Task: estimate the r2SCAN+rVV10 result for C4H12F6N10Si [P-1].
Answer: number of electrons in occupied 3p states per Si atom 0.6, VBM-referenced center of mass of the occupied Si 3p partial DOS -7.09 eV, number of electrons in occupied 2p states per C atom 1.9, VBM-referenced center of mass of the occupied C 2p partial DOS -7.15 eV, number of electrons in occupied 2p states per N atom 3.7 and VBM-referenced center of mass of the occupied N 2p partial DOS -5.82 eV

Q: What does r2SCAN give for Sr$_{2}$ZnInO$_{5}$ [Cmc2$_{1}$, #36]?
A: The number of electrons in occupied 2p states per O atom is 5.1 and the VBM-referenced center of mass of the occupied O 2p partial DOS is -1.80 eV.

Q: What does r2SCAN give for Cu$_{6}$Au$_{3}$Zn [P2$_{1}$/m, #11]?
A: The number of electrons in occupied 3d states per Cu atom is 9.8, the centre of gravity of the occupied Cu 3d states with respect to the Fermi energy is -2.74 eV, the number of electrons in occupied 5d states per Au atom is 9.8, the centre of gravity of the occupied Au 5d states with respect to the Fermi energy is -4.95 eV, the number of electrons in occupied 3d states per Zn atom is 10 and the centre of gravity of the occupied Zn 3d states with respect to the Fermi energy is -7.68 eV.

Task: estimate the r2SCAN result for Yb$_{7}$Co$_{4}$InGe$_{12}$ [P4/m, #83].
Answer: number of electrons in occupied 4p states per Ge atom 2.7 and centre of gravity of the occupied Ge 4p states with respect to the Fermi energy -3.05 eV

Task: estimate the r2SCAN result for Pd$_{6}$Ag$_{5}$Bi [Immm, #71].
Answer: number of electrons in occupied 6p states per Bi atom 3.1 and centre of gravity of the occupied Bi 6p states with respect to the Fermi energy -4.43 eV

Task: estimate the r2SCAN result for SrCaPdAu [Amm2, #38].
Answer: number of electrons in occupied 4d states per Pd atom 9.7, centre of gravity of the occupied Pd 4d states with respect to the Fermi energy -2.55 eV, number of electrons in occupied 5d states per Au atom 9.8 and centre of gravity of the occupied Au 5d states with respect to the Fermi energy -4.87 eV

Task: estimate the r2SCAN result for LaYScZn [P4mm].
Answer: number of electrons in occupied 3d states per Sc atom 1.9, centre of gravity of the occupied Sc 3d states with respect to the Fermi energy -1.05 eV, number of electrons in occupied 3d states per Zn atom 9.9 and centre of gravity of the occupied Zn 3d states with respect to the Fermi energy -7.14 eV

Task: estimate the r2SCAN result for Zr$_{2}$RhAu [Amm2, #38].
Answer: number of electrons in occupied 4d states per Zr atom 3.0, centre of gravity of the occupied Zr 4d states with respect to the Fermi energy -2.42 eV, number of electrons in occupied 4d states per Rh atom 8.3, centre of gravity of the occupied Rh 4d states with respect to the Fermi energy -2.89 eV, number of electrons in occupied 5d states per Au atom 9.4 and centre of gravity of the occupied Au 5d states with respect to the Fermi energy -5.91 eV

Q: What does r2SCAN give for La$_{2}$Co$_{2}$Ge [C2/c, #15]?
A: The number of electrons in occupied 4s states per Ge atom is 1.4, the centre of gravity of the occupied Ge 4s states with respect to the Fermi energy is -8.64 eV, the number of electrons in occupied 4p states per Ge atom is 3.0 and the centre of gravity of the occupied Ge 4p states with respect to the Fermi energy is -2.54 eV.

Task: estimate the r2SCAN+rVV10 result for NaTl$_{3}$Ga$_{2}$I$_{6}$ [C2/m, #12].
Answer: number of electrons in occupied 6s states per Tl atom 2.0, VBM-referenced center of mass of the occupied Tl 6s partial DOS -4.52 eV, number of electrons in occupied 6p states per Tl atom 1.0, number of electrons in occupied 4s states per Ga atom 2.0, VBM-referenced center of mass of the occupied Ga 4s partial DOS -3.52 eV and number of electrons in occupied 4p states per Ga atom 1.1

Task: estimate the r2SCAN result for Y$_{3}$Ga$_{5}$SiO$_{14}$ [P3, #143].
Answer: number of electrons in occupied 4d states per Y atom 1.1, VBM-referenced center of mass of the occupied Y 4d partial DOS -2.57 eV, number of electrons in occupied 4s states per Ga atom 0.5, VBM-referenced center of mass of the occupied Ga 4s partial DOS -5.19 eV, number of electrons in occupied 4p states per Ga atom 0.7 and VBM-referenced center of mass of the occupied Ga 4p partial DOS -3.20 eV

Q: What does r2SCAN give for Ti$_{12}$In$_{3}$Bi [Pmmm, #47]?
A: The number of electrons in occupied 3d states per Ti atom is 2.9, the centre of gravity of the occupied Ti 3d states with respect to the Fermi energy is -1.22 eV, the number of electrons in occupied 5s states per In atom is 1.2, the centre of gravity of the occupied In 5s states with respect to the Fermi energy is -6.29 eV, the number of electrons in occupied 5p states per In atom is 2.9 and the centre of gravity of the occupied In 5p states with respect to the Fermi energy is -2.26 eV.